Crystal & Symmetry & System & Method & Remark & Result \\
\hline
a free-standing (110) film of 4 cation layers cut from rutile (P42/mnm) TiO2 & - & 2×1 cell, with 2 H2O taken up on each face per 38 Å² cell & r²SCAN on r²SCAN+rVV10 geometries & the same calculation in r2SCAN+rVV10 missed its lab check & specific surface energy (mean of both faces, relative to the crystal and free H2O at 0 K) -0.2 J m⁻²; mean H$_{2}$O uptake energy per molecule, relative to the adsorbate-free film (negative if downhill) -0.975 eV \\
Si-N bond breaking by H2O (H$_{3}$PO$_{4}$-assisted, aqueous, Si3N4 cluster model Si(NHSiH$_{3}$)$_{3}$-NH$_{2}$) & - & 3 additional explicit water molecules, 1 M etchant, associative mechanism & LC-ωPBE-D3(BJ)/SMD//B3LYP-D4 & this method missed its lab check & Gibbs energy change ΔG for forming the prereaction complex from the separated reactants at 25 °C -8.1 kJ mol⁻¹; Gibbs energy of activation Δ‡G for TS1 measured from the isolated reactants (formation of the Si-O bond, 25 °C) 26.4 kJ mol⁻¹; relative Gibbs energy of intermediate 1 (adduct, 25 °C, separated reactants = 0) -25.9 kJ mol⁻¹; relative Gibbs energy of TS2 (2 H transfers, 25 °C, separated reactants = 0) -2.9 kJ mol⁻¹; relative Gibbs energy of the adduct INT2 (25 °C, separated reactants as zero) -38.6 kJ mol⁻¹; Gibbs energy ΔG of transition state 3 (silicon–oxygen bond formation) at 25 °C with respect to the reactants at infinite separation 10.4 kJ mol⁻¹ \\
Ru & P6$_{3}$/mmc, No. 194 & stretched along [2$\bar{1}$$\bar{1}$0], otherwise unconstrained & r²SCAN & - & lateral strain normal to both the tensile axis and [0001] at 13.8% elongation -3.8 %; lateral strain normal to both the tensile axis and [0001] at 15% elongation -4.3 % \\
interfacial Si dangling bond with two Si and one O neighbours at SiO$_{2}$ on Si$_{0.75}$Ge$_{0.25}$(001) coherently strained to Si & - & 0.7 Å into the Si0.75Ge0.25 from interface 2, total charge +1, reaction: among the atoms of Si-H + H on an anion, a step that breaks O-H and forms H-H & r²SCAN & one path at one site in one model; a more direct path may be much lower; the H2 is bound to the site; the same calculation in HSE06 missed its lab check & barrier for the forward reaction 0.14 eV; backward barrier 0.06 eV \\
(Ta, N)-codoped ZrO$_{2}$ in the antipolar Pbca structure (12.5% cation and 6.25% anion substitution, respectively) & - & no applied stress, one SQS realization with cell contents Zr$_{28}$Ta$_{4}$O$_{60}$N$_{4}$ & HSE06 on r²SCAN+rVV10 geometries & not checked against measurements & highest occupied level relative to that of the polar Pca2_1 phase, aligned at the anions 0.17 eV; conduction-band-minimum shift from the polar Pca21 phase's value, anion-aligned -0.15 eV \\
an extra Ru atom in amorphous Hf2Si2O5N2 & - & charge -1, mean over cells' lowest sites & r²SCAN & a learned potential made the glass & electrons lost by Ru according to Bader charge analysis -0.18 e; N↑ − N↓ 1 Bohr magnetons \\
amorphous phase of In-Ga-Zn-O with 3:1:1 cation stoichiometry & - & O atom (bonded to 2 In, 1 Ga and 1 Zn; 3.96 Å from the defect) at an O vacancy (charge +2; the missing O was bonded to 1 In and 2 Ga; nearest metals Ga at 2.0 Å, In at 2.1 Å, Ga at 2.3 Å, Zn at 2.7 Å and In at 3.4 Å) & LAK on r²SCAN geometries & such values missed their lab check; a learned potential made the glass & oxygen-17 quadrupolar coupling C_Q -2.34 MHz \\
silver subfluoride (Ag$_{2}$F) & - & crystal structure from r2SCAN & HSE06 + Boltzmann transport with a constant mean free path & the same calculation in r2SCAN missed its lab check; so anisotropic that a polycrystal's value can lie far from the mean & Hall carrier concentration n$_{H}$ at 295 K (from the magnitude of the mean R$_{H}$) 3.20 ×10²² cm⁻³; Hall mobility at 295 K divided by the mean free path in nm 0.821 cm² V⁻¹ s⁻¹ \\
polar orthorhombic (Pca21) ZrO2 with La on 3.12% of the cation sites and Nb on 3.12% of the cation sites & - & stress-free, one quasi-random Zr30LaNbO64 cell, uniform polarization reversal with the polar and spacer layers swapping roles & r²SCAN+rVV10 & the band's highest image may be no saddle; another path to the same state is lower & volume per cation at the transition state 36.72 Å3; calculated E$_{g}$ (at the transition state) 4.1 eV \\
amorphous Si3N4 with 4.3 NH2 and 4.3 NH per nm² & - & hexafluoroacetylacetone (enol) adsorbed, 1.16 nm² cell, gas at 10 Pa & transition-state theory on HSE06-D3(BJ)//r²SCAN+rVV10 & not checked against measurements; one patch of a glass that a learned potential made; the slab has a lower form & log10 of the equilibrium site occupancy (fraction of sites) by the intact molecule at 250 °C, neglecting reactions -7.7 \\
BaTiO3 & P4mm & tetragonal perovskite structure, in tension along [110], other stresses relaxed & r²SCAN & in r2SCAN the structure is unstable, or nearly so, even before it's strained & length of the most stretched Ba–O bond at 27.5% tensile strain 3.581 Å; length of the most stretched Ba–O bond at 30% tensile strain 3.651 Å; length of the most stretched Ba–O bond at 32.5% tensile strain 3.721 Å; length of the most stretched Ba–O bond at 35% tensile strain 3.791 Å; length of the most stretched Ba–O bond at 37.5% tensile strain 3.861 Å; length of the most stretched Ba–O bond at 40% tensile strain 3.932 Å \\
gas-phase reaction TiCl3(OtBu) → TiCl3(OH) + Me2C=CH2 & - & - & PBE0-D3(BJ) & not checked against measurements & one-step enthalpic barrier at 298 K 163.1 kJ mol⁻¹; entropy change from reactants to transition state at 298 K and 1 bar, one step 10 J/(mol K) \\